r2SCAN run on Al5InP2As3Sb (Pmm2) finished: K0 = 73 GPa
SevenNet-l3i5 (machine-learned potential) run on TaV5W6 (#71) finished: K0 = 265 GPa
PBEsol run on BaSr2FeO5 (Immm) (remark: doubtful) finished: K0 = 112 GPa
PET-MAD-S 1.6 (machine-learned potential) run on Ta3NbV6Si6 (#38) finished: K0 = 190 GPa
SG4 run on Na2ScSbS4 (#10) finished: K0 = 51 GPa
PBEsol run on ordered Zr2Al0.5In0.5 (#38) finished: K0 = 109 GPa
PBEsol run on MnHfAs2 (#164) finished: K0 = 87 GPa
SevenNet-0 (machine-learned potential) run on RhPt3Pd3 (#148) finished: K0 = 200 GPa
PBEsol run on SrPb2Te3 (#164) finished: K0 = 41 GPa
PBEsol run on Ti3Ir (#225) finished: K0 = 184 GPa
SevenNet-l3i5+D3(BJ) (machine-learned potential) run on Rb2NaZrOF5 (#107) finished: K0 = 39 GPa
MACE-MPA-0 (machine-learned potential) run on TaCo2Ni (#166) finished: K0 = 252 GPa
PBEsol run on Ba3InO (#221) finished: K0 = 36 GPa
PET-OMAD-S (machine-learned potential) run on TaWAs2 (#38) finished: K0 = 188 GPa
r2SCAN run on BaGaAlSeS3 (#39) finished: K0 = 33 GPa
PET-MAD-S 1.6 (machine-learned potential) run on SrCaIr2In8 (#25) finished: K0 = 67 GPa
PET-OMat-S (machine-learned potential) run on V2RhPt3 (#25) finished: K0 = 230 GPa
PET-OMat-S (machine-learned potential) run on CoAu3Cu2Sn6 (#12) finished: K0 = 81 GPa
rev-vdW-DF2 run on BaTl2O2 (#166) (remark: doubtful: it relaxed to a cell whose proportions differ from the given one's by over 8%) finished: K0 = 34 GPa
PBEsol run on MgHfNiZn (#216) finished: K0 = 117 GPa
MACE-MPA-0 (machine-learned potential) run on Ga3NPSb (#8) finished: K0 = 59 GPa
SevenNet-0 (machine-learned potential) run on ScIn2GaO6 (#146) finished: K0 = 163 GPa
r2SCAN run on Be2SnSiAs4 (#82) finished: K0 = 75 GPa
PBEsol run on Ca6SiGeN6 (#146) finished: K0 = 85 GPa